{"compound": "La2BiN", "space_group": "P4/nmm", "method": "HSE", "theoretical E_gap [eV]": 0.00}
{"compound": "Er4Co3Ga16", "space_group": "P4/mmm", "method": "r²SCAN", "remark": "4f levels left out", "theoretical E_gap [eV]": 0.00}
{"compound": "AlNbBr8", "space_group": "Cmcm", "method": "HSE", "theoretical E_gap [eV]": 2.43}
{"compound": "BiInTeO6", "space_group": "P-31c", "method": "HSE", "theoretical E_gap [eV]": 3.34}
{"compound": "La3Gd5O12", "space_group": "I212121", "method": "HSE", "theoretical E_gap [eV]": 5.15}
{"compound": "Y2Zn7In", "space_group": "P-4m2", "method": "r²SCAN", "theoretical E_gap [eV]": 0.00}
{"compound": "Nb6IrSn", "space_group": "Pm-3", "method": "r²SCAN", "theoretical E_gap [eV]": 0.00}
{"compound": "Na2CaHfSe4", "space_group": "P2/m", "method": "r²SCAN", "theoretical E_gap [eV]": 1.20}
{"compound": "Sr2Ru2Si2C", "space_group": "C2/m", "method": "HSE", "theoretical E_gap [eV]": 0.00}
{"compound": "Sr5Si3F", "space_group": "I4/mcm", "method": "HSE", "theoretical E_gap [eV]": 0.00}
{"compound": "Tl2US4", "space_group": "Pbam", "method": "HSE", "theoretical E_gap [eV]": 1.32}
{"compound": "SrGa2SnO6", "space_group": "R-3", "method": "HSE", "theoretical E_gap [eV]": 4.87}